According to DFT (r2SCAN), CaBe4CN2 (space group Amm2) has a net magnetic moment of 0.00 μB/atom.